Simulation summary

1. substitutional nitrogen (N_O) near the interface in an amorphous HfO2-on-In2O3 stack, both layers amorphous, 0.6 Å into the a-In2O3 from interface 1: HISS (remark: one site in one model; a metastable level in HSE06; the glass itself may hold the carrier; the same calculation in HSE06 missed its lab check) transition level above valence band of amorphous In2O3 (0/-1) 2.79 eV